Simulation summary

hexagonal Au1 Ca6 Sb2 in P-62m / r2SCAN+rVV10 / N(EF) including spin-orbit coupling: 0.15 per eV per atom
monoclinic Ag2 F8 K1 Sn1 in P2/m, 119Sn Mössbauer spectrum / DFT (r2SCAN) / Sn Mössbauer shift δ (w.r.t. CaSnO3 or SnO2): -0.23 mm/s / Mössbauer quadrupole splitting of tin: -0.62 mm/s / electric field gradient Vzz at Sn: 7.38 ×10²¹ V/m² / ηQ(Sn): 0.25